Calculated properties

| Crystal | Symmetry | Case | Method | Remark | Result |
|---|---|---|---|---|---|
| rhombohedral NiCuSeTe | R3m | at 12 GPa | PBE | - | density of electronic states g(E) within roughly 0.2 eV on either side of the Fermi level 0.568 states/eV per atom; Fermi velocity averaged over the Fermi surface 5.882 10⁵ m/s |
| hexagonal Th-Ir-Al compound ThIrAl | P-62m | - | LDA | - | density of electronic states g(E) within roughly 0.2 eV on either side of the Fermi level 0.591 states/eV per atom |
| orthorhombic palladium indium antimonide (Pd2InSb) | Pmn21 | - | PBE | - | density of electronic states g(E) within roughly 0.2 eV on either side of the Fermi level 0.285 states/eV per atom |
| trigonal Ge3Si2C | P3m1 | -1% biaxial strain in the (11-20) plane | PBEsol | - | density of electronic states g(E) within roughly 0.2 eV on either side of the Fermi level 0.084 states/eV per atom; strain energy per atom 2.510 meV atom⁻¹; avg. in-plane stress (+ = tension) -2.091 GPa |
| GaSn | Pm-3m | - | WC | - | density of electronic states g(E) within roughly 0.2 eV on either side of the Fermi level 0.479 states/eV per atom; Fermi velocity averaged over the Fermi surface 13.60 10⁵ m/s |
| tetragonal ordered GaAs0.2Sb0.8 | P4/mmm | - | optB86b-vdW | - | density of electronic states g(E) within roughly 0.2 eV on either side of the Fermi level 0.492 states/eV per atom |
| hexagonal Re-Ga compound ReGa2 | P63/mmc | - | PBE | - | density of electronic states g(E) within roughly 0.2 eV on either side of the Fermi level 0.344 states/eV per atom |
| tetragonal W-Re compound W7Re | P-4m2 | - | PBEsol+SOC | doubtful | density of electronic states g(E) within roughly 0.2 eV on either side of the Fermi level 0.543 states/eV per atom |
| tetragonal Ti-Al compound TiAl2 | I4/mmm | - | PBE | - | density of electronic states g(E) within roughly 0.2 eV on either side of the Fermi level 0.531 states/eV per atom; Fermi velocity averaged over the Fermi surface 4.511 10⁵ m/s; polycrystalline shear modulus in the Voigt-Reuss-Hill approximation 33.66 GPa; VRH Young's modulus 90.85 GPa; Poisson's ratio (Voigt–Reuss–Hill average) 0.349; polycrystalline longitudinal sound velocity 6.478 km/s |
| orthorhombic BiSbO2Te2 | Cmmm | - | PBE | - | density of electronic states g(E) within roughly 0.2 eV on either side of the Fermi level 0.362 states/eV per atom |
| orthorhombic Li-Pb-Al-Bi compound LiPbAlBi2 | Pmmm | - | PBEsol | doubtful: the k-mesh, or the interpolation on it, may be too coarse | density of electronic states g(E) within roughly 0.2 eV on either side of the Fermi level 0.517 states/eV per atom |
| rock-salt ZrS | - | - | WC | doubtful | density of electronic states g(E) within roughly 0.2 eV on either side of the Fermi level 0.677 states/eV per atom |
| tetragonal Li-La-Ag compound LiLaAg2 | P4/mmm | -0.8% uniaxial strain along [110] | LDA (VWN) | - | density of electronic states g(E) within roughly 0.2 eV on either side of the Fermi level 0.650 states/eV per atom; Fermi velocity averaged over the Fermi surface 5.171 10⁵ m/s |
| hexagonal TaSi2 | - | - | LDA | - | density of electronic states g(E) within roughly 0.2 eV on either side of the Fermi level 0.358 states/eV per atom |
| HfCrFe2 | P4/mmm | -3.6% uniaxial strain along [001] | PW91 | - | density of electronic states g(E) within roughly 0.2 eV on either side of the Fermi level 1.260 states/eV per atom; Fermi velocity averaged over the Fermi surface 1.866 10⁵ m/s; strain energy per atom 11.93 meV atom⁻¹; longitudinal stress in uniaxial tension (+) or compression (−) -7.370 GPa |
| orthorhombic ordered Sn0.5Ge0.5Te | Pmn21 | - | rev-vdW-DF2 | doubtful | density of electronic states g(E) within roughly 0.2 eV on either side of the Fermi level 0.037 states/eV per atom |